PBEsol gives Cs2FeF5 in P4/mmm (on the lattice of Rb2FeF5) a maximum local spin moment of 4.048 Bohr magnetons.
r2SCAN predicts that the potassium thulium sulfide KTmS2 in R-3m has a maximum local spin moment of 1.841 Bohr magnetons.
MS0 predicts that Sc3FeO6 in Cmc21 (spins ferromagnetic) has a maximum local spin moment of 3.962 Bohr magnetons.
HSE06 predicts that the lead iron zirconium oxide PbFe2ZrO6 in R32 (in the PbAl2ZrO6 lattice) has a maximum local spin moment of 3.938 Bohr magnetons.
HSE06 predicts that MgNi2O3 in Immm has a maximum local spin moment of 1.727 Bohr magnetons.
HSE06 gives the indium gallium titanium phosphide InGa2TiP4 in P-42m a maximum local spin moment of 0.847 Bohr magnetons.
HSE06 predicts that Y2FeAu in P4/mmm (+0.75% biaxial strain in the (001) plane) (remark: doubtful) has a maximum local spin moment of 2.750 Bohr magnetons.
PBEsol gives RbMgCrBr6 in P312 a maximum local spin moment of 2.888 Bohr magnetons.